Relaxed structures from a DFT study of a Ge vacancy near the interface of HfO2/SiO2 on Si0.75Ge0.25(001) strained to Si

They can include metastable forms and reference structures, such as a clean host or a free molecule. Learned potentials proposed many of the starting structures, and made any amorphous part.

A periodic cell (Ge21H4Hf33O130Si100, charge -4), relaxed in r2SCAN:
288
Lattice="10.8885 0 0 0 10.8885 0 1.0626 -0.3853 38.1647" pbc="T T T"
O 2.826 2.822 0.125
O 8.273 8.182 0.172
Si 4.031 3.92 0.273
Si 1.978 7.111 0.33
Si 9.445 9.312 0.254
Si 4.042 9.444 0.34
Si 1.578 1.807 0.39
Si 7.482 1.839 0.534
Si 9.124 3.609 0.538
Si 7.174 7.023 0.458
Si 0.22 8.186 1.546
Ge 2.801 0.109 1.606
Si 8.474 0.09 1.702
Si 5.658 2.818 1.65
Si 3.044 5.569 1.69
Ge 5.555 8.228 1.691
Ge 0.053 2.824 1.833
Ge 8.286 5.433 1.78
Si 4.273 1.433 2.994
Si 9.783 6.842 3.013
Si 1.492 9.568 3.031
Ge 1.531 4.306 3.081
Ge 6.963 9.664 3.056
Si 9.751 1.335 3.219
Si 6.893 4.136 3.177
Si 4.296 6.866 3.182
Ge 2.912 2.799 4.4
Ge 8.371 8.199 4.4
Si 0.229 -0.003 4.53
Si 5.531 0.084 4.478
Si 8.327 2.757 4.463
Si 0.187 5.631 4.541
Si 2.872 8.258 4.463
Si 5.625 5.517 4.559
Si 1.592 1.417 5.839
Si 6.953 1.414 5.789
Si 4.228 4.169 5.838
Si 9.711 4.158 5.806
Si 9.728 9.523 5.83
Si 6.999 6.877 5.878
Si 1.506 7.019 5.93
Si 4.152 9.628 5.927
Ge 8.352 0.037 7.147
Ge 5.592 2.753 7.174
Si 11.077 2.767 7.151
Si 8.402 5.52 7.206
Ge 2.875 5.554 7.219
Si 5.605 8.246 7.222
Si 2.73 0.061 7.393
Ge 0.227 8.446 7.449
Si 9.986 1.156 8.48
Si 4.282 1.377 8.589
Si 1.549 4.099 8.567
Ge 7.044 4.091 8.558
Si 9.745 6.843 8.605
Si 4.228 6.928 8.623
Si 7.029 9.543 8.587
Si 0.94 10.364 9.137
Si 5.682 0.011 9.94
Ge 8.484 2.557 9.894
Si 2.963 2.775 9.925
Ge 2.745 8.412 9.934
Si 5.632 5.482 9.951
Si 11.108 5.455 9.95
Si 8.397 8.188 9.978
Si 1.598 1.133 10.879
Si 9.75 4.034 11.237
Si 9.9 9.57 11.175
Si 4.343 4.09 11.347
Si 1.6 6.809 11.318
Si 7.029 6.795 11.28
Si 4.388 9.496 11.289
Si 7.062 1.281 11.371
Ge 11.099 2.45 12.363
Ge 2.998 0.086 12.478
Si 11.088 8.144 12.649
Si 5.709 2.684 12.73
Ge 8.382 5.407 12.666
Si 2.995 5.489 12.68
Ge 5.714 8.124 12.745
Si 8.437 10.753 12.691
Ge 1.57 3.925 13.733
Si 1.675 9.548 13.829
Si 9.798 1.239 13.996
Si 4.329 1.294 14.059
Si 7.013 4.057 14.134
Si 9.788 6.783 14.068
Si 4.252 6.853 14.181
Ge 7.099 9.469 14.301
Si 10.96 5.085 15.135
Si 2.658 2.457 15.186
Si 0.58 0.123 15.255
Si 8.735 2.893 15.264
Si 3.284 8.733 15.318
Si 5.867 5.707 15.439
Si 5.105 10.363 15.358
Si 8.287 7.772 15.611
O 1.6 1.323 15.72
O 9.856 4.003 15.756
O 7.088 6.698 15.888
H 0.902 5.631 16.233
O 3.026 3.311 16.524
O 8.182 2.144 16.614
O 11.207 10.199 16.67
H 5.334 -0.101 16.771
O 2.501 8.615 16.795
O 5.155 5.351 16.867
O 8.915 8.03 17.119
Si 1.297 9.323 17.645
Si 7.884 2.659 18.12
Si 2.599 3.343 18.083
O 6.497 3.494 18.058
O 10.067 5.869 18.122
O 1.084 3.943 18.249
Si 5.34 4.605 18.279
O 11.249 8.205 18.347
Si 9.814 7.456 18.351
O 9.244 3.424 18.603
O 2.681 1.85 18.67
O 3.847 4.152 18.761
Si 10.509 4.453 18.796
O 1.97 10.228 18.803
O 7.511 1.42 19.06
O 5.943 5.534 19.459
Si 2.077 0.722 19.644
O 9.06 7.691 19.791
O 0.573 1.233 20.014
O 6.672 10.026 20.097
Si 7.561 0.478 20.365
O 10.682 4.698 20.37
O 9.156 0.18 20.567
O 2.95 0.563 20.981
Si 6.349 5.169 20.992
Si 10.406 0.976 21.191
O 7.792 4.49 21.224
Si 9.201 7.949 21.398
O 4.101 8.146 21.401
Hf 5.932 8.819 21.464
O 5.258 4.114 21.6
O 7.096 1.172 21.735
O 3.22 5.712 21.743
O 6.337 6.622 21.724
O 10.37 8.898 21.794
O 10.018 2.363 22.009
Hf 9.666 4.412 21.98
O 9.317 6.528 22.239
O 7.845 8.511 22.18
O 2.804 3.13 22.297
Si 3.845 4.349 22.325
Si 3.131 7.231 22.322
O 1.63 7.721 22.258
O 11.07 0.24 22.473
O 5.318 10.244 22.743
Hf 3.167 0.963 22.913
O 11.235 4.758 23.274
Hf 0.778 9.191 23.277
Hf 7.568 6.662 23.511
O 2.644 9.954 23.452
Hf 6.599 0.89 23.643
O 4.875 1.948 23.669
O 1.601 1.77 23.878
O 3.612 7.248 23.926
O 3.805 4.582 23.99
O 6.419 5.043 23.992
Hf 10.439 1.512 24.091
O 8.402 2.018 24.133
O 8.813 4.85 24.106
Hf 1.819 3.795 24.279
O 5.986 7.689 24.325
Hf 4.618 9.303 24.569
O 11.456 7.803 24.791
Hf 10.397 6.007 24.851
O 8.765 7.433 24.946
O 6.52 10.205 24.936
O 10.664 10.616 24.915
Hf 4.974 5.974 25.106
O 3.776 0.353 25.246
Hf 7.441 3.619 25.174
O 10.985 3.025 25.395
O 1.359 5.445 25.547
O 6.513 1.744 25.64
Hf 4.481 2.249 25.818
O 2.66 3.056 26.045
O 3.368 8.673 26.045
O 5.531 4.061 26.116
Hf 1.972 7.256 26.283
O 6.691 6.292 26.484
O 3.687 6.071 26.667
O 8.608 9.741 26.708
O 9.883 6.021 26.772
Hf 6.582 -0.269 26.904
Hf 8.32 7.632 26.95
Hf 10.471 10.422 26.954
O 1.536 0.769 27.087
O 7.969 3.758 27.06
O 1.161 9.081 27.134
Hf 3.117 10.393 27.08
O 9.956 1.466 27.221
Hf 0.944 2.675 27.295
O 4.681 1.118 27.532
O 6.662 8.733 27.789
Hf 6.499 4.969 28.028
O 7.234 1.142 28.331
O 1.806 6.81 28.301
O 9.925 7.915 28.275
O 10.373 3.894 28.38
Hf 8.834 2.481 28.516
O 2.234 3.756 28.506
O 4.876 3.794 28.69
Hf 3.378 5.446 28.661
O 8.043 6.119 28.719
Hf 9.978 5.846 28.912
O 5.185 6.448 28.999
O 2.759 9.659 29.065
O 10.563 10.339 29.085
Hf 11.661 8.527 29.186
Hf 5.57 1.931 29.295
Hf 5.773 8.356 29.53
O 0.9 1.865 29.582
O 7.266 3.469 29.561
O 5.379 10.482 29.753
O 3.731 1.514 30.102
O 9.226 1.881 30.442
Hf 2.342 2.961 30.384
O 11.019 6.949 30.36
O 2.877 5.129 30.561
O 7.348 8.181 30.587
Hf 3.599 10.366 30.679
Hf 10.854 0.504 30.765
O 9.516 4.653 30.947
O 4.431 8.511 31.106
O 0.88 9.384 31.102
O 5.825 2.544 31.418
Hf 7.888 3.253 31.53
O 1.938 0.87 31.801
O 1.043 3.707 31.848
Si 7.677 8.428 32.14
Si 10.556 4.506 32.16
O 3.48 3.401 32.273
O 7.072 4.955 32.263
Hf 11.131 7.876 32.325
O 2.373 7.232 32.441
O 9.139 7.886 32.438
O 9.851 0.131 32.49
O 7.427 9.984 32.492
Hf 2.486 5.201 32.625
Si 4.822 2.629 32.696
O 7.775 1.744 32.821
O 11.208 5.82 32.833
O 3.212 9.86 32.902
O 6.483 7.618 32.988
Si 8.371 0.281 33.105
O 4.257 1.151 33.102
O 4.714 5.959 33.122
Hf 4.043 7.971 33.123
Si 2.747 0.498 33.177
O 9.762 3.591 33.277
Si 6.362 5.955 33.277
O 5.421 3.352 34.041
O 11.181 8.734 34.136
O 1.927 0.804 34.506
O 2.427 5.218 34.603
O 8.212 0.088 34.733
O 7.169 5.843 34.7
Si 9.967 3.449 34.924
O 3.404 7.632 35.002
O 11.495 2.902 35.271
O 9.244 7.477 35.447
O 8.779 2.517 35.467
O 3.47 2.576 35.534
O 9.615 4.923 35.481
Si 1.945 1.98 35.63
Si 5.094 2.838 35.568
Si 2.432 6.469 35.622
Si 10.743 8.152 35.562
O 6.172 1.606 35.717
Si 8.466 6.072 35.662
Si 7.78 1.261 35.753
O 11.81 6.992 35.927
O 5.423 3.832 36.824
O 10.787 9.227 36.815
O 1.847 1.298 37.098
O 2.845 5.901 37.098
O 7.841 6.012 37.162
O 8.103 0.787 37.255
H 5.765 9.632 37.3
H 10.687 3.655 37.384
O 3.986 7.972 38.007

A periodic cell (Ge21H4Hf33O130Si100, charge -4), relaxed in r2SCAN:
288
Lattice="10.8885 0 0 0 10.8885 0 1.0626 -0.3853 38.1647" pbc="T T T"
O 2.858 2.754 0.12
O 8.375 8.055 0.155
Si 4.084 3.829 0.269
Si 2.076 7.038 0.328
Si 9.521 9.211 0.257
Si 1.645 1.695 0.384
Si 4.203 9.34 0.382
Si 7.25 6.923 0.459
Si 7.534 1.705 0.565
Si 9.205 3.435 0.596
Si 0.31 8.102 1.532
Ge 2.902 0.012 1.573
Si 5.713 2.723 1.649
Si 3.098 5.461 1.676
Si 8.553 10.849 1.729
Ge 8.354 5.307 1.753
Ge 5.711 8.138 1.773
Ge 0.111 2.59 1.906
Si 4.357 1.326 2.991
Ge 1.598 4.146 3.032
Si 9.831 6.74 2.97
Si 1.568 9.511 3.001
Si 4.371 6.748 3.148
Si 6.963 4.024 3.178
Ge 7.179 9.518 3.177
Si 9.817 1.096 3.351
Si 5.683 -0.001 4.439
Ge 2.964 2.689 4.393
Si 0.238 5.481 4.428
Si 2.936 8.164 4.369
Si 8.386 2.63 4.482
Si 5.687 5.431 4.541
Ge 8.697 8.138 4.602
Si 0.279 10.562 4.703
Si 1.353 7.071 5.717
Si 1.581 1.326 5.796
Si 7.061 1.276 5.844
Si 4.22 4.137 5.797
Si 9.737 4.098 5.787
Si 7.067 6.822 5.817
Si 4.275 9.543 5.787
Si 10.539 8.763 6.419
Ge 5.61 2.715 7.148
Ge 2.774 5.608 7.107
Ge 8.555 10.681 7.125
Si 2.935 0.037 7.19
Si 11.082 2.716 7.15
Si 8.414 5.498 7.186
Si 5.668 8.202 7.157
Si 9.746 7.064 8.34
Ge 1.309 9.521 8.278
Si 9.674 1.382 8.515
Si 1.484 4.167 8.505
Ge 6.968 4.157 8.525
Si 4.253 6.867 8.502
Si 4.252 1.402 8.574
Si 6.987 9.589 8.553
Si 11.015 0.021 9.848
Si 11.008 5.6 9.796
Ge 2.815 8.248 9.811
Si 5.643 0.065 9.916
Ge 8.315 2.743 9.932
Si 2.895 2.851 9.859
Si 5.574 5.513 9.904
Si 8.329 8.199 9.881
Si 1.502 1.435 11.076
Si 9.66 4.223 11.191
Si 1.502 6.854 11.248
Si 6.94 6.875 11.239
Si 4.266 9.596 11.204
Si 4.262 4.154 11.32
Si 9.651 9.579 11.292
Si 6.958 1.379 11.373
Ge 2.904 0.161 12.465
Ge 11.003 2.733 12.461
Si 2.918 5.582 12.646
Si 11.046 8.221 12.628
Si 5.613 2.77 12.731
Ge 8.281 5.526 12.654
Ge 5.603 8.228 12.679
Si 8.298 0.006 12.758
Ge 1.513 4.111 13.834
Si 1.594 9.638 13.826
Si 4.238 1.369 14.044
Si 9.726 1.375 14.005
Si 9.698 6.895 14.044
Si 6.938 4.144 14.124
Si 4.187 6.939 14.148
Ge 6.979 9.551 14.298
Si 2.59 2.546 15.193
Si 10.87 5.248 15.189
Si 0.498 0.219 15.251
Si 8.662 3.007 15.279
Si 3.205 8.803 15.301
Si 5.793 5.788 15.428
Si 5.004 10.448 15.359
Si 8.209 7.869 15.603
O 1.521 1.416 15.71
O 9.769 4.138 15.762
O 7.017 6.785 15.857
H 0.75 5.846 16.302
O 3.008 3.353 16.542
O 8.12 2.237 16.618
O 11.134 10.284 16.659
H 5.238 -0.016 16.771
O 2.409 8.672 16.767
O 5.103 5.433 16.866
O 8.844 8.089 17.113
Si 1.224 9.397 17.631
Si 7.83 2.733 18.134
Si 2.557 3.41 18.095
O 6.445 3.572 18.065
O 10.005 5.933 18.144
O 1.037 4.011 18.222
Si 5.291 4.687 18.283
O 11.171 8.287 18.336
Si 9.744 7.522 18.353
O 9.202 3.483 18.607
O 2.641 1.925 18.695
O 3.797 4.237 18.765
Si 10.466 4.513 18.801
O 1.929 10.298 18.77
O 7.458 1.484 19.061
O 5.904 5.608 19.463
Si 2.044 0.772 19.647
O 8.989 7.752 19.788
O 11.43 1.272 20.023
O 6.643 10.068 20.082
Si 7.527 0.522 20.355
O 10.667 4.738 20.372
O 9.123 0.223 20.539
O 2.924 0.582 20.973
Si 6.333 5.213 20.987
Si 10.367 1.007 21.191
O 7.777 4.529 21.194
Si 9.17 7.986 21.399
O 4.087 8.17 21.377
Hf 5.915 8.85 21.451
O 5.249 4.145 21.586
O 7.071 1.204 21.733
O 3.21 5.735 21.726
O 6.325 6.659 21.734
O 10.365 8.912 21.767
O 9.988 2.395 22.006
Hf 9.643 4.441 21.982
O 9.288 6.559 22.227
O 7.825 8.556 22.192
O 2.801 3.147 22.288
Si 3.834 4.373 22.314
Si 3.125 7.253 22.309
O 1.622 7.737 22.254
O 11.013 0.254 22.471
O 5.299 10.263 22.74
Hf 3.162 0.972 22.91
O 11.226 4.773 23.266
Hf 0.759 9.204 23.271
O 2.615 9.974 23.439
Hf 7.558 6.686 23.521
Hf 6.59 0.907 23.643
O 4.865 1.965 23.673
O 1.584 1.779 23.853
O 3.626 7.268 23.905
O 3.793 4.607 23.977
O 6.414 5.058 23.981
Hf 10.424 1.519 24.096
O 8.392 2.03 24.13
O 8.805 4.866 24.095
Hf 1.813 3.803 24.265
O 5.989 7.7 24.363
Hf 4.622 9.312 24.573
O 11.454 7.807 24.784
Hf 10.396 6.011 24.851
O 6.53 10.215 24.922
O 10.66 10.619 24.911
O 8.772 7.44 24.95
Hf 4.97 5.978 25.103
O 3.771 0.356 25.235
Hf 7.431 3.631 25.173
O 10.983 3.035 25.39
O 1.361 5.449 25.538
O 6.51 1.75 25.638
Hf 4.479 2.243 25.824
O 2.657 3.055 26.026
O 3.364 8.672 26.036
O 5.523 4.062 26.103
Hf 1.971 7.256 26.28
O 6.71 6.267 26.481
O 3.687 6.074 26.662
O 8.612 9.731 26.711
O 9.883 6.01 26.771
Hf 6.589 10.605 26.896
Hf 8.324 7.619 26.954
Hf 10.476 10.413 26.951
O 1.542 0.761 27.074
O 7.97 3.744 27.057
O 1.16 9.07 27.133
Hf 3.122 10.386 27.08
O 9.963 1.458 27.209
Hf 0.948 2.668 27.287
O 4.687 1.094 27.527
O 6.656 8.717 27.777
Hf 6.508 4.953 28.033
O 7.243 1.126 28.32
O 1.812 6.796 28.297
O 9.925 7.898 28.281
O 10.379 3.88 28.376
Hf 8.842 2.465 28.513
O 2.247 3.737 28.494
O 4.887 3.768 28.68
Hf 3.381 5.431 28.654
O 8.048 6.103 28.728
Hf 9.983 5.829 28.916
O 5.193 6.425 28.994
O 2.769 9.643 29.058
O 10.573 10.324 29.079
Hf 11.665 8.508 29.185
Hf 5.585 1.912 29.293
Hf 5.795 8.33 29.533
O 0.913 1.85 29.575
O 7.279 3.45 29.56
O 5.395 10.453 29.739
O 3.746 1.488 30.091
O 9.238 1.853 30.433
Hf 2.36 2.938 30.377
O 11.032 6.923 30.355
O 2.891 5.101 30.551
O 7.373 8.156 30.584
Hf 3.617 10.34 30.673
Hf 10.873 0.482 30.761
O 9.54 4.615 30.963
O 4.452 8.483 31.097
O 0.892 9.357 31.096
O 5.852 2.496 31.41
Hf 7.91 3.219 31.532
O 1.956 0.838 31.791
O 1.07 3.672 31.853
Si 7.703 8.399 32.138
Si 10.582 4.468 32.175
O 3.515 3.372 32.259
O 7.087 4.92 32.251
Hf 11.156 7.844 32.327
O 2.401 7.197 32.433
O 9.165 7.858 32.434
O 9.876 0.103 32.482
O 7.45 9.956 32.486
Hf 2.515 5.167 32.624
Si 4.846 2.586 32.689
O 7.805 1.713 32.826
O 11.236 5.788 32.833
O 3.224 9.822 32.886
O 6.511 7.585 32.984
Si 8.399 0.248 33.105
O 4.274 1.108 33.08
O 4.743 5.927 33.12
Hf 4.068 7.938 33.12
Si 2.762 0.459 33.166
O 9.799 3.555 33.3
Si 6.391 5.921 33.275
O 5.456 3.29 34.037
O 11.211 8.69 34.137
O 1.949 0.759 34.499
O 2.469 5.178 34.595
O 8.256 0.035 34.729
O 7.21 5.795 34.687
Si 10.009 3.398 34.948
O 3.431 7.602 34.994
O 11.542 2.858 35.283
O 9.281 7.419 35.437
O 8.832 2.448 35.488
O 3.515 2.509 35.529
O 9.645 4.863 35.518
Si 1.987 1.923 35.637
Si 5.141 2.769 35.565
Si 2.472 6.428 35.618
Si 10.777 8.097 35.563
O 6.223 1.54 35.716
Si 8.496 6.021 35.667
Si 7.832 1.193 35.771
O 11.847 6.936 35.916
O 5.472 3.756 36.822
O 10.829 9.166 36.817
O 1.897 1.223 37.094
O 2.91 5.864 37.08
O 7.851 5.972 37.156
O 8.156 0.694 37.264
H 5.939 9.508 37.339
H 10.811 3.429 37.441
O 4.179 7.837 38.043

A periodic cell (Ge21H4Hf33O130Si100, charge -4), relaxed in r2SCAN:
288
Lattice="10.8885 0 0 0 10.8885 0 1.0626 -0.3853 38.1647" pbc="T T T"
O 2.81 2.694 0.141
O 8.234 8.095 0.187
Si 4.015 3.797 0.286
Si 1.965 6.996 0.338
Si 9.431 9.201 0.272
Si 1.568 1.668 0.401
Si 4.035 9.32 0.395
Si 7.154 6.917 0.478
Si 7.475 1.729 0.551
Si 9.138 3.468 0.592
Si 0.206 8.068 1.558
Si 5.643 2.705 1.658
Si 3.022 5.438 1.691
Ge 2.775 10.863 1.653
Si 8.471 10.863 1.707
Ge 8.299 5.331 1.776
Ge 5.525 8.091 1.751
Ge 10.927 2.604 1.893
Si 4.262 1.317 3.004
Si 9.783 6.732 3.034
Ge 6.978 9.552 3.047
Ge 1.523 4.134 3.053
Si 1.453 9.429 3.088
Si 6.895 4.033 3.162
Si 4.218 6.738 3.229
Si 9.725 1.125 3.315
Si 5.561 -0.018 4.444
Ge 2.895 2.663 4.425
Ge 8.384 8.124 4.42
Si 8.32 2.65 4.46
Si 5.619 5.41 4.54
Si 0.206 5.457 4.49
Si 2.752 8.087 4.558
Si 0.17 10.624 4.686
Si 6.948 1.33 5.786
Si 4.243 4.058 5.813
Si 9.697 4.066 5.78
Si 7.013 6.773 5.835
Si 4.21 9.493 5.83
Si 1.541 1.275 5.86
Si 1.292 6.829 6.041
Si 9.701 9.209 6.112
Ge 8.348 -0.015 7.162
Si 0.201 2.729 7.164
Ge 5.645 2.737 7.183
Ge 2.908 5.479 7.151
Si 8.593 5.645 7.152
Si 5.662 8.186 7.181
Si 2.873 -0.059 7.256
Si 10.329 7.407 7.84
Ge 1.326 9.334 8.44
Si 9.74 1.375 8.536
Si 1.561 4.115 8.537
Ge 7.103 4.238 8.483
Si 4.271 1.365 8.575
Si 4.306 6.837 8.552
Si 6.992 9.56 8.592
Si 11.155 5.719 9.665
Si 8.568 8.229 9.713
Si 11.078 0.003 9.879
Si 5.694 0.081 9.932
Si 2.975 2.827 9.884
Ge 8.4 2.785 9.917
Si 5.697 5.531 9.914
Ge 2.959 8.258 9.92
Si 1.567 1.437 11.088
Si 9.776 4.322 11.092
Si 7.119 6.944 11.143
Si 4.354 4.166 11.313
Si 1.596 6.844 11.266
Si 4.383 9.615 11.271
Si 9.69 9.594 11.297
Si 7.035 1.413 11.359
Ge 11.081 2.807 12.414
Ge 2.973 0.171 12.486
Ge 8.387 5.567 12.601
Si 11.112 8.227 12.608
Si 5.692 2.788 12.727
Si 3.013 5.585 12.658
Ge 5.764 8.242 12.669
Si 8.37 0.043 12.761
Ge 1.591 4.129 13.837
Si 1.655 9.635 13.817
Si 4.317 1.392 14.049
Si 9.807 1.432 13.973
Si 9.778 6.913 14.04
Si 7.035 4.184 14.081
Si 4.297 6.963 14.122
Ge 7.068 9.585 14.314
Si 0.564 0.232 15.225
Si 2.655 2.554 15.191
Si 10.949 5.273 15.193
Si 8.738 3.045 15.265
Si 3.276 8.814 15.286
Si 5.881 5.807 15.41
Si 5.071 10.46 15.359
Si 8.285 7.892 15.6
O 1.604 1.405 15.703
O 9.846 4.166 15.772
O 7.094 6.807 15.861
H 0.828 5.872 16.307
O 3.048 3.368 16.542
O 8.165 2.275 16.595
O 11.185 10.289 16.63
H 5.297 -0.008 16.774
O 5.184 5.423 16.841
O 2.472 8.681 16.751
O 8.912 8.117 17.112
Si 1.28 9.41 17.605
Si 7.875 2.738 18.12
Si 2.596 3.434 18.093
O 6.476 3.556 18.083
O 10.055 5.954 18.146
O 1.076 4.032 18.227
Si 5.338 4.692 18.268
O 11.233 8.306 18.332
Si 9.804 7.544 18.353
O 9.237 3.502 18.599
O 2.678 1.955 18.707
O 3.837 4.268 18.75
O 1.98 10.323 18.739
Si 10.502 4.529 18.799
O 7.528 1.473 19.04
O 5.946 5.615 19.452
Si 2.074 0.786 19.632
O 9.044 7.771 19.788
O 0.563 1.269 20.005
O 6.671 10.071 20.066
Si 7.558 0.523 20.345
O 10.687 4.744 20.374
O 9.149 0.213 20.558
O 2.945 0.587 20.964
Si 6.345 5.211 20.982
Si 10.401 1.005 21.186
O 7.786 4.525 21.202
O 4.1 8.169 21.344
Si 9.185 7.987 21.403
Hf 5.929 8.85 21.425
O 5.252 4.15 21.575
O 7.081 1.206 21.717
O 3.209 5.737 21.711
O 6.328 6.656 21.733
O 10.361 8.921 21.81
O 10.012 2.392 22.003
Hf 9.656 4.44 21.977
O 9.297 6.556 22.225
O 1.638 7.752 22.238
O 7.829 8.549 22.181
O 2.803 3.151 22.281
Si 3.836 4.378 22.302
Si 3.14 7.259 22.284
O 11.067 0.263 22.462
O 5.323 10.248 22.727
Hf 3.162 0.98 22.899
O 11.232 4.775 23.268
Hf 0.782 9.205 23.277
O 2.645 9.975 23.434
Hf 7.56 6.684 23.517
Hf 6.597 0.903 23.63
O 4.866 1.954 23.664
O 1.598 1.786 23.864
O 3.65 7.275 23.877
O 3.795 4.613 23.967
O 6.417 5.056 23.982
Hf 10.435 1.521 24.086
O 8.4 2.026 24.123
O 8.809 4.862 24.093
Hf 1.821 3.808 24.268
O 5.999 7.697 24.375
Hf 4.62 9.307 24.557
Hf 10.395 6.01 24.85
O 11.463 7.802 24.781
O 8.774 7.435 24.95
O 6.526 10.217 24.921
O 10.668 10.622 24.906
Hf 4.972 5.979 25.1
O 3.776 0.35 25.244
Hf 7.434 3.627 25.17
O 10.983 3.032 25.388
O 1.359 5.446 25.545
O 6.511 1.751 25.628
Hf 4.48 2.236 25.823
O 2.662 3.056 26.029
O 3.351 8.671 26.018
O 5.522 4.06 26.102
Hf 1.966 7.251 26.289
O 6.706 6.266 26.485
O 3.685 6.076 26.66
O 8.613 9.725 26.704
O 9.882 6.007 26.772
Hf 10.473 10.412 26.947
Hf 6.587 10.598 26.894
Hf 8.32 7.614 26.953
O 1.541 0.759 27.077
O 7.964 3.738 27.058
O 1.154 9.066 27.138
Hf 3.118 10.378 27.076
O 9.957 1.455 27.21
Hf 0.942 2.665 27.283
O 4.686 1.093 27.528
O 6.663 8.717 27.789
Hf 6.5 4.946 28.03
O 7.235 1.12 28.32
O 1.808 6.794 28.305
O 9.916 7.891 28.286
O 10.371 3.874 28.379
Hf 8.834 2.458 28.514
O 2.234 3.732 28.495
O 4.876 3.765 28.679
Hf 3.375 5.423 28.654
O 8.04 6.092 28.728
Hf 9.974 5.821 28.916
O 5.183 6.423 28.993
O 2.76 9.638 29.063
O 10.563 10.32 29.076
Hf 11.653 8.502 29.189
Hf 5.572 1.904 29.294
Hf 5.774 8.328 29.531
O 0.894 1.843 29.578
O 7.263 3.438 29.563
O 5.384 10.455 29.753
O 3.729 1.484 30.091
O 9.221 1.846 30.437
Hf 2.341 2.932 30.375
O 11.017 6.915 30.36
O 2.879 5.096 30.551
O 7.344 8.135 30.59
Hf 3.604 10.337 30.678
Hf 10.852 0.475 30.761
O 9.514 4.609 30.963
O 4.436 8.48 31.108
O 0.866 9.349 31.102
O 5.826 2.495 31.418
Hf 7.887 3.211 31.534
O 1.934 0.829 31.791
O 1.045 3.67 31.848
Si 7.673 8.383 32.143
Si 10.557 4.462 32.174
O 3.485 3.362 32.26
O 7.064 4.908 32.265
Hf 11.126 7.837 32.33
O 2.372 7.192 32.437
O 9.136 7.842 32.438
O 9.85 0.089 32.482
O 7.423 9.942 32.485
Hf 2.489 5.16 32.62
Si 4.817 2.58 32.693
O 7.779 1.7 32.824
O 11.208 5.781 32.837
O 3.198 9.812 32.899
O 6.483 7.572 32.996
Si 8.371 0.235 33.102
O 4.245 1.1 33.085
O 4.711 5.916 33.118
Hf 4.037 7.928 33.128
Si 2.734 0.45 33.17
O 9.774 3.545 33.297
Si 6.358 5.908 33.281
O 5.41 3.286 34.049
O 11.166 8.675 34.148
O 1.91 0.745 34.498
O 2.432 5.152 34.592
O 8.219 0.024 34.727
O 7.162 5.779 34.703
Si 9.969 3.385 34.945
O 3.397 7.568 35.003
O 11.496 2.838 35.295
O 8.783 2.443 35.478
O 3.467 2.489 35.541
O 9.604 4.849 35.52
O 9.234 7.4 35.455
Si 1.94 1.901 35.643
Si 5.09 2.753 35.572
Si 2.429 6.398 35.62
Si 10.733 8.074 35.569
O 6.176 1.526 35.71
Si 8.451 6 35.68
Si 7.786 1.186 35.759
O 11.804 6.913 35.915
O 5.409 3.73 36.842
O 10.777 9.129 36.836
O 1.844 1.193 37.098
O 2.832 5.814 37.09
O 7.807 5.939 37.171
O 8.107 0.7 37.258
H 10.759 3.464 37.444
H 5.764 9.536 37.371
O 3.992 7.849 38.031
